First-principles data

zinc-blende ZnS | r²SCAN | dNN(Zn–S): 2.33 Å
TiTaMoGa [P4mm] | r²SCAN | dNN(Ta–Mo): 2.74 Å | dNN(Ti–Mo): 2.74 Å | dNN(Ti–Ga): 2.76 Å
Nb2PdSe2S4 [C2/m] | r2SCAN+rVV10 | dNN(Pd–S): 2.33 Å | dNN(Pd–Se): 2.46 Å | dNN(Nb–S): 2.48 Å
Cu2IrO5 [C2/c] | r²SCAN | dNN(Cu–O): 1.87 Å | dNN(Ir–O): 1.88 Å
TlBiSnS3 [P21/m] | r2SCAN+rVV10 | dNN(Sn–S): 2.61 Å | dNN(Bi–S): 2.71 Å | dNN(Tl–S): 3.14 Å
samarium oxychloride (SmOCl) [P4/nmm] | r²SCAN | dNN(Sm–O): 2.31 Å | dNN(Sm–Cl): 3.08 Å
BaCuSeF [P4/nmm] | r²SCAN | dNN(Cu–Se): 2.53 Å | dNN(Ba–F): 2.63 Å
CoNbTe2 [Cmce] | r2SCAN+rVV10 | Co–Co nearest-neighbor distance: 2.51 Å | dNN(Co–Te): 2.54 Å | dNN(Co–Nb): 2.61 Å
Ag2SnSe3 [Imm2] | r2SCAN+rVV10 | dNN(Sn–Se): 2.51 Å | dNN(Ag–Se): 2.61 Å
AgMo6Te6 [C2/m] | r2SCAN+rVV10 | Mo–Mo nearest-neighbor distance: 2.63 Å | dNN(Mo–Te): 2.79 Å | dNN(Ag–Te): 2.88 Å
BaIr2O6 [P-31m] | r²SCAN | dNN(Ir–O): 1.95 Å | dNN(Ba–O): 2.70 Å
LaPd [Cmcm] | r²SCAN | Pd–Pd nearest-neighbor distance: 3.03 Å | dNN(La–Pd): 3.08 Å
LiInP2Se6 [C2] | r2SCAN+rVV10 | dNN(P–Se): 2.19 Å | dNN(Li–Se): 2.76 Å | dNN(In–Se): 2.77 Å
low-temperature trivanadium pentoxide | r2SCAN+U | dNN(V–O): 1.73 Å
Zr5Pd9P7 [Amm2] | r²SCAN | dNN(Pd–P): 2.40 Å | dNN(Zr–P): 2.60 Å
Fr2LiGaAs2 [Ibam] | r2SCAN+rVV10 | dNN(Ga–As): 2.54 Å | dNN(Li–As): 2.76 Å | dNN(Fr–As): 3.58 Å